DFT results

With r2SCAN on HSE06 geometries, we obtain for Zr on Al's site next to interstitial H in α-Al2O3 in R-3c (charge -1, spin 1/2, about C1 symmetry, nucleus: O with 3 Al at 1.82 to 1.92 Å and 1 Zr at 2.07 Å, 2.07 Å from the atom with the most spin) (remark: in a test radical the isotropic part was over 25% off the all-electron value) an isotropic ¹⁷O hyperfine coupling a of -3.37 MHz and an axial ¹⁷O hyperfine coupling b (A∥ = a + 2b) of -4.77 MHz.

Calculations on a nearest-neighbor Mg_Ga–In_Ga pair in β-gallium(III) oxide in C2/m (charge +1, spin 1, on the Ga site with 6 O at a mean 2.00 Å and the Ga site with 6 O at a mean 2.00 Å, about C1 symmetry, nucleus: O with 2 Ga at 1.92 to 2.12 Å and 1 Mg at 2.15 Å, with the most spin) with DD-PBE0 on HSE06 geometries yield an isotropic ¹⁷O hyperfine coupling a of -26.8 MHz, an axial ¹⁷O hyperfine coupling b (A∥ = a + 2b) of -65.7 MHz, a quadrupole coupling eQVzz/h of ¹⁷O of -14.4 MHz and a net spin on the atom (in its Voronoi cell) of 0.893 electrons.

With PBEsol on HSE06 geometries, we obtain for a nearest-neighbor V_Mg–F_O pair in B1 magnesia (charge +2, spin 3/2, about C2v symmetry, nucleus: O with 5 Mg at 2.13 to 2.25 Å, 2.96 Å from the atom with the most spin) (remark: HSE06, which gave the structure, may spread the hole too far) an isotropic ¹⁷O hyperfine coupling a of -7.95 MHz, an axial ¹⁷O hyperfine coupling b (A∥ = a + 2b) of -19.9 MHz, a quadrupole coupling eQVzz/h of ¹⁷O of -6.83 MHz and a net spin on the atom (in its Voronoi cell) of 0.509 electrons.

With PBEsol on HSE06 geometries, we obtain for a nearest-neighbor Zr_Si–S_O pair in alpha-quartz silicon dioxide (charge +3, spin 1/2, about C1 symmetry, nucleus: O with 2 Si at 1.59 to 1.64 Å, 3.88 Å from the atom with the most spin) an isotropic ¹⁷O hyperfine coupling a of -4.17 MHz, an axial ¹⁷O hyperfine coupling b (A∥ = a + 2b) of -1.04 MHz, a quadrupole coupling eQVzz/h of ¹⁷O of -5.40 MHz and a net spin on the atom (in its Voronoi cell) of 0.006 electrons.

Calculations on B on Si's site next to a vacancy of O in HfSiO4 in I41/amd (charge +2, spin 1/2, about Cs symmetry, nucleus: O with 1 B at 1.41 Å and 1 Hf at 2.25 Å, with the most spin) with r2SCAN on HSE06 geometries (remark: in a test radical the isotropic part was over 25% off the all-electron value) yield an isotropic ¹⁷O hyperfine coupling a of -81.4 MHz and an axial ¹⁷O hyperfine coupling b (A∥ = a + 2b) of -98.2 MHz.

Calculations on Pt on Ti's site in rutile TiO2 in P42/mnm (charge +1, spin 1/2, about C1 symmetry, nucleus: O with 1 Pt at 1.97 Å and 2 Ti at 1.98 Å, 2.76 Å from the atom with the most spin) with PBEsol on HSE06 geometries yield an isotropic ¹⁷O hyperfine coupling a of -0.72 MHz, an axial ¹⁷O hyperfine coupling b (A∥ = a + 2b) of -6.05 MHz, a quadrupole coupling eQVzz/h of ¹⁷O of -6.32 MHz and a net spin on the atom (in its Voronoi cell) of 0.039 electrons.

With HSE06 hybrid DFT, we obtain for an Y_Ge center in rutile germania in P4₂/mnm (charge +1, spin 1, about C2v symmetry, nucleus: O with 3 Ge at 1.88 to 1.92 Å, 2.59 Å from the atom with the most spin, mean of 4 alike) an isotropic ¹⁷O hyperfine coupling a of -3.47 MHz, an axial ¹⁷O hyperfine coupling b (A∥ = a + 2b) of -3.73 MHz, a quadrupole coupling eQVzz/h of ¹⁷O of 7.71 MHz, a field-gradient asymmetry η of 0.13, a net spin on the atom (in its Voronoi cell) of 0.039 electrons and a net s spin on the atom (in its PAW sphere) of 0.001 electrons.

With HSE06 hybrid DFT, we obtain for a nearest-neighbor Si_Hf–Ca_Hf pair in monoclinic hafnia in P2₁/c (charge -1, spin 1/2, about C1 symmetry, nucleus: O with 1 Si at 1.83 Å and 2 Hf at 2.12 Å, 2.48 Å from the atom with the most spin) (remark: this charge is never the stable one) an isotropic ¹⁷O hyperfine coupling a of -2.95 MHz, an axial ¹⁷O hyperfine coupling b (A∥ = a + 2b) of -3.24 MHz, a quadrupole coupling eQVzz/h of ¹⁷O of -2.86 MHz, a field-gradient asymmetry η of 0.80, a net spin on the atom (in its Voronoi cell) of 0.017 electrons and a net p spin on the atom (in its PAW sphere) of 0.015 electrons.

With DD-PBE0 on HSE06 geometries, we obtain for Nb on Zr's site next to Si on Zr's site in monoclinic ZrO2 in P21/c (charge -1, spin 1, about C1 symmetry, nucleus: O with 3 Zr at 2.13 to 2.25 Å and 1 Nb at 2.21 Å, 2.21 Å from the atom with the most spin) an isotropic ¹⁷O hyperfine coupling a of 1.69 MHz, an axial ¹⁷O hyperfine coupling b (A∥ = a + 2b) of 1.47 MHz, a quadrupole coupling eQVzz/h of ¹⁷O of -0.97 MHz and a net spin on the atom (in its Voronoi cell) of 0.056 electrons.

Calculations on a nearest-neighbor V_O–Hf_La pair in hexagonal lanthana in P-3m1 (charge -3, spin 1, on the O site with 4 La at a mean 2.39 Å, about Cs symmetry, nucleus: O with 1 Hf at 2.04 Å and 3 La at 2.43 to 2.61 Å, 2.61 Å from the atom with the most spin) with PBEsol on HSE06 geometries (remark: the ground state is unsure) yield an isotropic ¹⁷O hyperfine coupling a of -0.82 MHz, an axial ¹⁷O hyperfine coupling b (A∥ = a + 2b) of -1.67 MHz and a net spin on the atom (in its Voronoi cell) of 0.079 electrons.

With HSE06 hybrid DFT, we obtain for a Pt_Hf center in ordered Hf₀.₅Zr₀.₅O₂ in Pc (polar orthorhombic phase, Hf and Zr in alternate (001) planes, charge +1, spin 1/2, about C1 symmetry, nucleus: O with 2 Zr at 2.05 to 2.15 Å and 1 Hf at 2.14 Å, 2.9 Å from the atom with the most spin) an isotropic ¹⁷O hyperfine coupling a of -2.69 MHz, an axial ¹⁷O hyperfine coupling b (A∥ = a + 2b) of -2.32 MHz, a quadrupole coupling eQVzz/h of ¹⁷O of 2.21 MHz, a field-gradient asymmetry η of 0.69, a net spin on the atom (in its Voronoi cell) of 0.012 electrons and a net p spin on the atom (in its PAW sphere) of 0.011 electrons.